crystal, symmetry, case, functional, remark, result
MoAs2, C2/m, "(010) face, slab thickness = 4.9 Å", GAM, -, "near-Fermi-level density of states (DOS, window half-width ≈ 0.2 eV) 0.670 states/eV per atom"
MgSc2Fe, P4/mmm, "(110) face, slab thickness = 4.4 Å", PBEsol, -, "near-Fermi-level density of states (DOS, window half-width ≈ 0.2 eV) 1.458 states/eV per atom; degree of spin polarisation around EF -0.29 %; highest spin magnetic moment among all atomic sites 0.725 μB"
L12 TiAl3, Pm-3m, "(111) surface, 6.8 Å film", BLYP, -, "near-Fermi-level density of states (DOS, window half-width ≈ 0.2 eV) 0.573 states/eV per atom"
ZrTiCoPd, P4mm, "(110) surface, 4.2 Å film", PBEsol, -, "near-Fermi-level density of states (DOS, window half-width ≈ 0.2 eV) 1.104 states/eV per atom"
V3WRu2, Cmmm, "(010) surface, 6.4 Å film", PBEsol, -, "near-Fermi-level density of states (DOS, window half-width ≈ 0.2 eV) 1.179 states/eV per atom"
ScHfGe4, Amm2, "(110) surface, 8.0 Å film", vdW-DF3-opt2, -, "near-Fermi-level density of states (DOS, window half-width ≈ 0.2 eV) 0.485 states/eV per atom"
Pd5CuIn4, P4/mmm, "(110) surface, 6.8 Å film", PBEsol, doubtful, "near-Fermi-level density of states (DOS, window half-width ≈ 0.2 eV) 0.437 states/eV per atom"
LaYPS, R3m, -, MS-B86bl, -, "near-Fermi-level density of states (DOS, window half-width ≈ 0.2 eV) 0.335 states/eV per atom; mean carrier speed at the Fermi energy 7.038 10⁵ m/s"
Ta5Pt, Cmmm, "(010) face, slab thickness = 13.5 Å", r2SCAN+D3(BJ)-ATM, -, "near-Fermi-level density of states (DOS, window half-width ≈ 0.2 eV) 0.963 states/eV per atom"
LiNi2Si, -, "(110) film, about 10 Å thick", r²SCAN, -, "near-Fermi-level density of states (DOS, window half-width ≈ 0.2 eV) 0.531 states/eV per atom"
Ca3NiIn3Ge2, P-62m, -, r²SCAN, -, "near-Fermi-level density of states (DOS, window half-width ≈ 0.2 eV) 0.261 states/eV per atom"
Hf2CN, I41/amd, -, r²SCAN, -, "near-Fermi-level density of states (DOS, window half-width ≈ 0.2 eV) 0.199 states/eV per atom"
Fe3Pt2Pd, P2/m, "(001) face, slab thickness = 6.5 Å", PBEsol+SOC, -, "near-Fermi-level density of states (DOS, window half-width ≈ 0.2 eV) 0.934 states/eV per atom; highest spin magnetic moment among all atomic sites 2.992 μB; max. abs. orbital moment on a single atom 0.110 μB"
MnFe2Ni, R-3m, -, AM05, doubtful, "near-Fermi-level density of states (DOS, window half-width ≈ 0.2 eV) 1.335 states/eV per atom; mean carrier speed at the Fermi energy 2.841 10⁵ m/s; degree of spin polarisation around EF -10.77 %; highest spin magnetic moment among all atomic sites 1.207 μB"
UPt, Cmcm, -, WC, -, "near-Fermi-level density of states (DOS, window half-width ≈ 0.2 eV) 2.201 states/eV per atom; mean carrier speed at the Fermi energy 1.318 10⁵ m/s; degree of spin polarisation around EF 40.63 %"
LaScRhSi2, I-4m2, -, PBEsol, -, "near-Fermi-level density of states (DOS, window half-width ≈ 0.2 eV) 0.483 states/eV per atom; modulus of rigidity (Hill average) 41.73 GPa; Young's modulus (Voigt–Reuss–Hill average) 111.8 GPa; second-order elastic constant C11 146.6 GPa; second-order elastic constant C12 123.8 GPa; second-order elastic constant C13 77.24 GPa"
HfNiSi3, Cmmm, "(100) face, slab thickness = 3.9 Å", vdW-DF2, -, "near-Fermi-level density of states (DOS, window half-width ≈ 0.2 eV) 0.470 states/eV per atom"
SrCu2As2, P4/nmm, -, LDA, -, "near-Fermi-level density of states (DOS, window half-width ≈ 0.2 eV) 0.352 states/eV per atom"
HfZr2TiN4, P-6m2, "(11-20) face, slab thickness = 4.6 Å", r2SCAN+SOC, -, "near-Fermi-level density of states (DOS, window half-width ≈ 0.2 eV) 0.619 states/eV per atom"
Cu3Al, P63/mmc, "(0001) surface, 8.4 Å film", PBEsol, doubtful, "near-Fermi-level density of states (DOS, window half-width ≈ 0.2 eV) 0.391 states/eV per atom"
PdAu2Sn4, C2/m, "(110) surface, 7.8 Å film", r2SCAN+D3(BJ)-ATM, -, "near-Fermi-level density of states (DOS, window half-width ≈ 0.2 eV) 0.440 states/eV per atom"
Sc2BiTe, R-3m, "(11-20) face, slab thickness = 4.2 Å", LDA, -, "near-Fermi-level density of states (DOS, window half-width ≈ 0.2 eV) 0.861 states/eV per atom"
Zr2VMnGe2, P-4m2, "(001) surface, 21.2 Å film", PBEsol, doubtful, "near-Fermi-level density of states (DOS, window half-width ≈ 0.2 eV) 0.810 states/eV per atom; degree of spin polarisation around EF 4.28 %; highest spin magnetic moment among all atomic sites 2.011 μB"
TiNb2Cu, P4mm, "(110) face, slab thickness = 4.6 Å", BEEF-vdW, -, "near-Fermi-level density of states (DOS, window half-width ≈ 0.2 eV) 1.098 states/eV per atom"